First-principles data

According to DFT-LDA, β-Pt3Nb (at 5 GPa) has a computed band gap of 0.00 eV.
According to DFT-LDA, MgCdS2 (space group P3m1) has a volume of 22.9 Å³ per atom.
According to r²SCAN, Hg2Cu9Ge (space group P4/mmm, tetragonal) has a bulk modulus of 137 GPa.
At the GGA-PBEsol level, Rh2CrGe (space group I4/mmm, tetragonal) shows a density of 10.34 g/cm³, a mean distance to the nearest neighbour of 2.622 Å, a lattice constant a of 3.875 Å, a lattice constant c of 7.066 Å and a mean distance from the Ge site to its 12 nearest neighbours of 2.661 Å.
According to v2-sregTM, AuW3 (space group Pm-3n, cubic) (-0.8% uniaxial strain along [111]) (remark: doubtful) has a density of states within about 0.2 eV of the Fermi level of 0.625 states/eV per atom.
According to HSE, HfCu2P2 (space group P-3m1, trigonal) (-1.5% biaxial strain in the (0001) plane) has a density of states within about 0.2 eV of the Fermi level of 0.085 states/eV per atom, an energy relative to the unstrained cell of 6.121 meV/atom and a mean in-plane stress, positive in tension of -4.355 GPa.
At the r²SCAN level, Ga2Al4AsBi5 (space group P3m1) shows a bulk modulus of 47 GPa.
At the PBEsol+DMFT level, CrPt6Bi (space group P4/mmm) shows a largest lasting moment of a d shell in the paramagnet of 3.900 μB and a largest instantaneous moment of a d shell of 4.056 μB.